DFT results

## monoclinic CdMg₂GeS₄ [Cm]
rev-vdW-DF2 results
E_form: -1.03 eV/atom